DFT results

AlClI(ads) → AlI(ads) + Cl(ads) on Al-terminated Al3Ta(110)
functional: rev-vdW-DF2
remark: this method puts whole depositions too far uphill; the surface itself rearranges
reaction energy E_rxn, non-interacting separate adsorbates: 0.46 eV

bond scission in SiF2N(CH3)2* giving N(CH3)2* and SiF2* on C49-TiSi2(021) terminated by Si atoms (lattice constants a < c < b)
functional: optB88-vdW//rev-vdW-DF2
remark: not checked against measurements
reaction energy E_rxn, non-interacting separate adsorbates: -0.17 eV

decomposition of chemisorbed or physisorbed Al(CH3)2Cl to surface-bound Al(CH3)2 and Cl on Al/Ni-terminated NiAl(110)
functional: optB88-vdW//rev-vdW-DF2
remark: this method puts whole depositions too far uphill
reaction energy E_rxn, non-interacting separate adsorbates: 0.27 eV

reaction Ir(acac)2* + H* → Ir(acac)* + Hacac* on Si-terminated IrSi(011) (axes b < a < c), Hacac: acetylacetone (enol), acac: acetylacetonate
functional: optB88-vdW//rev-vdW-DF2
remark: this method puts whole depositions too far uphill
reaction energy E_rxn, non-interacting separate adsorbates: 0.10 eV

the reaction CH3C(CH2)(CH3)N* → CH3C(CH2)CH3* + N* on Si-terminated TaSi2(10-12)
functional: rev-vdW-DF2
remark: not checked against measurements; the surface itself rearranges
reaction energy E_rxn, non-interacting separate adsorbates: 0.27 eV

otherwise clean Si(001)-2×1, with its top layer of Ge, reaction SiH2CH3* → SiH2* + CH3* (decomposition of an adsorbed fragment; the group's CH3 moves to a surface Ge atom that is two bonds from its site, and its Si atom bonds to a surface Ge atom that is two bonds from its site) at the two atoms of one dimer (Ge-SiH2CH3 and Ge-H), 2.36 nm² cell
functional: RPBE//r2SCAN+rVV10
remark: not checked against measurements; a state with two lone dangling bonds may have a lower, spin-polarized form
ΔE_rxn: 0.57 eV

amorphous SiO2 with 4.1 OH per nm², reaction O-H* + Hf(NMe2)4 → O-Hf(NMe2)3* + HNMe2 (Hf(NMe2)4 = tetrakis(dimethylamido)hafnium) at a full inhibitor layer of 1,3-diisopropylimidazol-2-ylidene (bound by IiPr + H* → C9H17N2*; 0.7 per nm²), 1.45 nm² cell
functional: r2SCAN+rVV10
remark: not checked against measurements; one patch of a glass that a learned potential made; the slab has a lower form
ΔE, separated reactants → adsorbed products: -2.26 eV
reaction energy to the fully separated products, referenced to the separated reactants: -1.57 eV

hydrogenated amorphous silicon carbonitride (SiCN:H) with 39% H (modelled as Si36N22C28H54), reaction Si-C + H2S → Si-SH + H-C of one molecule with one Si-C bond, at one 1.89 Å bond picked for a low transition state and for a low product, with the attacked Si bonded to 1 H, 1 N and 2 C, and the leaving C to 1 H and 3 Si at angles of 90°, 110° and 146° to the bond
functional: r2SCAN on r2SCAN+rVV10 geometries
remark: the same calculation in r2SCAN+rVV10 missed its lab check on reaction energies; the glass is a bond-switching model
net reaction energy E_rxn (reference: molecule in vacuum and empty glass matrix, negative values favorable): -1.42 eV

SiIN(CH3)2* → N(CH3)2* + SiI* on Si-terminated tetragonal WSi2(112)
functional: r2SCAN+rVV10//rev-vdW-DF2
remark: not checked against measurements
reaction energy E_rxn, non-interacting separate adsorbates: -0.06 eV

a-Al2O3 (7.2 OH/nm²), reaction O-H* + B2H6 → O-B2H5* + H2, 1.11 nm² supercell
functional: r2SCAN+rVV10
remark: not checked against measurements; one patch of a glass that a learned potential made; the slab has a lower form
ΔE_rxn (separated reactants → separated products, surface annealed): -0.79 eV

CHCHCHCHCCHO* + O* → CCHCHCHCCHO* + OH* on Ir(211)
functional: rev-vdW-DF2
remark: not checked against measurements
reaction energy E_rxn, non-interacting separate adsorbates: 0.38 eV

MoHOF3* + H* → MoOF3* + H2* on Mo(110)
functional: optB88-vdW//rev-vdW-DF2
remark: this method puts whole depositions too far uphill
reaction energy E_rxn, non-interacting separate adsorbates: 0.32 eV

W(110) with 0.9 F per nm² on its terrace, etch step *W + *F → WF(g) (the W is an adatom, and takes F from the terrace), 1.13 nm² cell
functional: RPBE//r2SCAN+rVV10
remark: not checked against measurements
reaction energy to the adsorbed product in its lowest form found: -0.89 eV

reaction RhO(cod)* → RhO* + cod* on Rh(211), cod: 1,5-cyclooctadiene
functional: RPBE//rev-vdW-DF2
remark: this method puts whole depositions too far uphill
reaction energy E_rxn, non-interacting separate adsorbates: -0.40 eV

the reaction Ru(CH3C(CH)CHC(CH2)CH3)(dmpd)* → Ru(dmpd)* + CH3C(CH)CHC(CH2)CH3* on Ru(0001), dmpd: 2,4-dimethylpentadienyl
functional: RPBE//rev-vdW-DF2
remark: this method puts whole depositions too far uphill
reaction energy E_rxn, non-interacting separate adsorbates: -0.68 eV

reaction Al(CH3CH(CH2)CH3)3Br* → Al(CH3CH(CH2)CH3)2Br* + CH3CH(CH2)CH3* on Al-terminated γ-TiAl(110)
functional: rev-vdW-DF2
remark: this method puts whole depositions too far uphill
reaction energy E_rxn, non-interacting separate adsorbates: -0.32 eV

reaction MoCl* + H* → Mo* + HCl* on Si-terminated tetragonal MoSi2(112)
functional: r2SCAN+rVV10//rev-vdW-DF2
remark: this method puts whole depositions too far uphill
reaction energy E_rxn, non-interacting separate adsorbates: 2.57 eV

a-HfO2 (6.7 OH/nm²), reaction [C2H3O2]* + HfCp2Cl2 → Cl* + [C2H3O2]Hf(C5H5)2Cl* (HfCp2Cl2 = dichlorobis(cyclopentadienyl)hafnium) at a full inhibitor layer of acetic acid (bound by AcOH + OH* → C2H3O2* + H2O; 6.7 per nm²), 1.19 nm² supercell
functional: optB88-vdW//r2SCAN+rVV10
remark: not checked against measurements; in the adsorbed product the ligand only bridges to the surface; one patch of a glass that a learned potential made
ΔE, separated reactants → adsorbed products: 0.03 eV

decomposition of chemisorbed or physisorbed CH3N(CH3)CH2CN(CH2)CH3 to surface-bound CH3N(CH3)CH2CN(CH)CH3 and H on Al/Co-terminated CoAl(110)
functional: RPBE//rev-vdW-DF2
remark: not checked against measurements
reaction energy E_rxn, non-interacting separate adsorbates: -0.41 eV

bare (111) face of copper, reaction C2H5S* + H2 → EtSH + H* at a full inhibitor layer of ethanethiol (bound by EtSH → C2H5S* + ½ H2; 6.1 per nm²), 1.48 nm² supercell
functional: RPBE//r2SCAN+rVV10
remark: r2SCAN+rVV10 missed its lab check on layers' densities and losses
ΔE, separated reactants → adsorbed products: 0.70 eV
reaction energy to the fully separated products, referenced to the separated reactants: 0.18 eV
energy required to desorb the gaseous product: -0.52 eV

otherwise clean Si (001)-2×1 surface with −3.0% in-plane lattice strain, reaction GeH3* → GeH2* + H* (decomposition of an adsorbed fragment; the group's H moves to a surface Si atom that is two bonds from its site, and its Ge atom bonds to a surface Si atom that is bonded to its site) at the two atoms of one dimer (Si-GeH3 and Si-H), 2.22 nm² surface cell
functional: rev-vdW-DF2//r2SCAN+rVV10
remark: not checked against measurements; a bare dimer is flat rather than buckled in some state
reaction energy for forming the product at the most favorable site found: -0.97 eV

CH3NC(CH3)(O)NCH3* + O* → CH3NC(CH3)(O)NCH2* + OH* on Co(0001)
functional: r2SCAN+rVV10//rev-vdW-DF2
remark: not checked against measurements
reaction energy E_rxn, non-interacting separate adsorbates: -0.18 eV

reaction HCHO* → CH2* + O* on Si-terminated ZrSi2(021) (axes c < a < b)
functional: RPBE//rev-vdW-DF2
remark: not checked against measurements
reaction energy E_rxn, non-interacting separate adsorbates: -1.29 eV

SiBr2I(ads) → SiBr2(ads) + I(ads) on Si-terminated NbSi2(10-12)
functional: RPBE//rev-vdW-DF2
remark: not checked against measurements
reaction energy E_rxn, non-interacting separate adsorbates: -0.38 eV